Calculated properties

Calculations on trigonal SrHgSbH [P3m1, No. 156] with r2SCAN yield a net magnetic moment of 0.00 μB/atom.
Calculations on tetragonal Co₂AlSi₃ [P4̄m2, No. 115] with r2SCAN yield a net magnetic moment of 0.00 μB/atom.
Calculations on layered perovskite neodymium dititanate with r2SCAN (remark: 4f moments left out) yield a net magnetic moment of 0.00 μB/atom.
With HSE06, we obtain for orthorhombic Ga₃PTe₃ [C222₁, No. 20] a net magnetic moment of 0.00 μB/atom.